DFT results

crystal & symmetry & method & average distance from the Cs site to its 6 nearest neighbors [Å] \\
\hline
CsAsH4 & C2 & GGA-PBEsol & 2.962 \\
Cs$_{2}$PbHfSe$_{4}$ & P2/m, no. 10 & GGA-PBEsol & 3.542 \\